Calculated properties

Q: What does r²SCAN+rVV10 give for the cubic HfW₂(111)/rhombohedral Sb₂TeSe₂(0001) interface?
A: The interface dipole Δ is -0.97 eV.

Q: What does r²SCAN+rVV10 give for Cd1 Ge1 Te4 Tl2 (space group I4̄2m, tetragonal)?
A: The rms displacement of Te along c at 298 K is 0.133 Å and the r.m.s. amplitude of thermal vibration of Te transverse to the c-axis at T = 298 K is 0.133 Å.

Q: What does r2SCAN give for VCrPd4 (space group P4/mmm)?
A: The net spin moment is 0.00 Bohr magnetons per atom.

Task: estimate the r2SCAN result for 197Au Mössbauer spectroscopy of Au2 Ba1 Pd1 (space group R3̄m, rhombohedral).
Answer: Au quadrupole splitting 3.37 mm/s, principal component of the electric field gradient at the gold site 31.8 ×10²¹ V/m² and gold electric field gradient (EFG) asymmetry parameter 0.00

Task: estimate the r²SCAN+U result for Eu1 Gd2 O4 (space group Fd3̄m, cubic).
Answer: T_CW 3.1 K

Task: estimate the r2SCAN result for Cs2IrH4F10 (space group P21/c).
Answer: magnitude of m_s(Ir) with SOC 0.10 Bohr magnetons and total spin moment (SOC included) 0.18 μB per formula unit

Task: estimate the r²SCAN+SOC result for LaMnSi2 (space group Cmcm).
Answer: Mn orbital magnetic moment (spin quantization axis along b) 0.008 Bohr magnetons, orbital magnetic moment of lanthanum with spins along the a axis -0.006 Bohr magnetons and orbital magnetic moment of manganese with spins along the a axis 0.013 Bohr magnetons

Q: What does r2SCAN give for Sr4MgAg (space group P21/m)?
A: The Sr 4d projected DOS at the Fermi level (states/eV per Sr atom) is 0.85 and the Ag 4d projected DOS at the Fermi level (states/eV per Ag atom) is 0.024.

Q: What does r2SCAN give for As2 Ce1 O2 Y1 Zn2 (space group P4mm, tetragonal)?
A: The zinc 3d band centre (filled states only, valence band top at zero) is -8.31 eV, the arsenic 4s band centre (filled states only, valence band top at zero) is -11.65 eV and the arsenic 4p band centre (filled states only, valence band top at zero) is -3.49 eV.

Task: estimate the r²SCAN with HSE06 band edges result for interstitial O in AgMoO2(PO4) (space group P21/c) (in the growth that favours it most).
Answer: formation energy in the +2 charge state with the Fermi level at the valence band maximum 0.32 eV and formation energy in the +1 charge state with the Fermi level at the valence band maximum 0.96 eV

Q: What does r²SCAN+rVV10 give for Br6 Cs2 Hg2 U1 (space group C2/m, monoclinic)?
A: The calculated band gap with SOC is 0.97 eV.

Q: What does r²SCAN with HSE06 band edges give for a titanium contact on InGaP₂(110) (remark: this method failed a lab check: a barrier's change between two contacts on one III–V crystal; this method failed a lab check: a barrier's change between two nitrides or other such compounds on Si or Ge)?
A: The electron injection barrier is 0.86 eV and the hole injection barrier is 0.87 eV.